Calculated properties

HSE06 hybrid DFT run on BaSn3O4 (P-62c), (21-30) surface, ending in Sn (out of Sn2O2) over Sn and BaO, from the bulk band edges finished: ionization potential = 4.61 eV
HSE06 hybrid DFT run on beta-molybdenum disilicide(10-11) slab, terminated by half a layer of Si, with Si beneath, from the bulk band edges finished: ionization potential = 4.40 eV